DFT results

ZrO2 (P42/nmc), interstitial Na by DD-RSH-CAM (remark: further charges may be stable) -> full width at half maximum of the emission band at 300 K for hole capture at charge 0 0.65 eV
AgCuCdSnSe4 (I-4), indium incorporated on the cadmium sublattice (In_{Cd}), growth conditions giving the lowest defect formation energy by r2SCAN+rVV10 with HSE06 band edges -> formation energy at the VBM for charge state +1 -0.22 eV, formation energy at the VBM for charge state 0 0.38 eV
AgSbTeO6 (P-31c), (0001)-oriented surface, top layer half a layer of Ag, then 3 O, from the bulk band edges by HSE06 -> ionization potential (IP) 6.7 eV
RbAgSe4 (P2_12_12_1), hydrogen interstitial (H_{i}) by r2SCAN+rVV10 with HSE06 band edges -> (0/+1) donor level above the valence band 0.75 eV, (0/+1) donor level below the conduction band 1.20 eV, (−1/0) acceptor level above the valence band 0.78 eV, (−1/0) acceptor level below the conduction band 1.16 eV
Ba3ZnO4 (R-3c), (10-11) surface, ending in half a plane of BaZnO over Ba, from the bulk band edges by r²SCAN -> ionization potential (IP) 3.4 eV
ilmenite-type zinc metatitanate (R-3), (10-14)-oriented surface, top layer O, then 2 O by r²SCAN -> occupied surface-state energy relative to the VBM 0.14 eV, scalar surface stress ½ Tr f (positive if tensile) 2.2 N/m
Sr2YGaTe5 (Cmc21), (010) surface, ending in YTe over Te by r2SCAN+rVV10 -> occupied surface-state energy relative to the VBM 0.27 eV, scalar surface stress ½ Tr f (positive if tensile) 0.5 N/m
silicon diphosphate (P6_3/m), fluorine incorporated on the oxygen sublattice (F_{O}), site multiplicity 12, Wyckoff letter i, coordinates 0.06, 0.33, 0.09 by r2SCAN with HSE06 band edges -> zero-phonon line (ZPL) for hole capture at q = -1 4.10 eV, lattice reorganization energy λ (h⁺ capture, initial q = -1) 1.69 eV, avg. phonon energy (h⁺ capture at q = -1) 84 meV, lower bound on the Huang–Rhys factor S for hole capture in charge state -1 20.2, classical barrier height Eb for nonradiative h⁺ capture at q = -1 0.86 eV, peak photon energy emitted if hole capture by the -1 charge state is radiative 2.41 eV
MgCdSe2 (P-4m2), Li on Cd's site, in the growth that favours it most by r2SCAN+rVV10 with HSE06 band edges (remark: further charges may be stable) -> formation energy (EF = Eg/2) 0.40 eV
ZrWMo (Imma), (011)-oriented surface, top layer half a layer of W, then Zr by r²SCAN -> electron work function 3.1 eV
SrSe2O5 (P-1), (010) surface, ending in O over O and O by r²SCAN -> Δz of surface O (positive away from the slab center) 0.13 Å
NaGdO2 (I4_1/amd), (001)-oriented surface, top layer O, then NaGd by r²SCAN -> Δz of surface O (positive away from the slab center) -0.15 Å